Within r2SCAN+rVV10, Zn2InCrS5 (P21/c, #14) (remark: the magnetic order is undecided) is found to have a magnetic moment of 0.33 μ_B/atom.